Within PET-MAD-S 1.6 (machine-learned potential), NaRhS₂ [R3̄m, no. 166] is found to have a C44 of 34.90 GPa, a Hill-averaged Poisson ratio of 0.269, a polycrystalline longitudinal sound velocity of 5.273 km s⁻¹, a vt (polycrystal) of 2.962 km s⁻¹ and a θD from elastic constants of 377.4 K.
AgAlSiO₄ [I4̄, no. 82] was studied in MACE-MPA-0 (machine-learned potential), where its C44 equals 36.15 GPa, its Hill-averaged Poisson ratio equals 0.301, its polycrystalline longitudinal sound velocity equals 5.367 km s⁻¹, its vt (polycrystal) equals 2.861 km s⁻¹ and its θD from elastic constants equals 393.1 K.
KGaSiS₄ [I4̄, no. 82] was studied in MACE-MPA-0 (machine-learned potential), where its C44 equals 13.77 GPa, its Hill-averaged Poisson ratio equals 0.254, its polycrystalline longitudinal sound velocity equals 4.287 km s⁻¹, its vt (polycrystal) equals 2.460 km s⁻¹ and its θD from elastic constants equals 275.9 K.
Within PBEsol, MgZnGa [I4mm, no. 107] is found to have a C44 of 16.01 GPa, a direction-averaged Drude plasma frequency of 9.639 eV, an ab-plane unscreened plasma frequency of 10.04 eV, a bare c-axis plasma frequency ωp,c of 8.794 eV, a ρ0λ averaged over transport directions of 7.606 10⁻¹⁶ Ω m² and a ρ0λ within the basal plane of 7.037 10⁻¹⁶ Ω m².